Calculated properties

formula, symmetry, expt., theory, formation energy [eV/atom]
ZnGeP2O7, P3, -, r2SCAN meta-GGA, -2.00
CsSiBr3, R3m, -, r²SCAN+rVV10, -1.13
CuGa3O5, P-6m2, -, r2SCAN meta-GGA, -1.76
La3Ge2Cl3, C2/m, -, r²SCAN+rVV10, -1.91
CuAl2Se3Br2, P-3m1, -, r²SCAN+D4, -0.86
fluorite-type PtSn2, -, -, r2SCAN meta-GGA, -0.44
Sr2LuNbO6, P2_1/c, -, r2SCAN meta-GGA, -3.40
MnWO4, P2/c, "formation enthalpy = -1305 kJ/mol (monoclinic, 298 K)", r2SCAN meta-GGA, -2.30